Calculated properties

[WC] wurtzite ZnS (P63mc), started as wurtzite (remark: doubtful: it includes the strain energy of another functional's geometry): energy per atom referenced to form 1 in space group P63mc = 1.86 meV per atom
[PBE+D3] moissanite-6H (carborundum), initial space group P63mc, form 2 (remark: doubtful: it includes the strain energy of another functional's geometry): energy per atom referenced to form 1 in space group P63mc = -0.11 meV per atom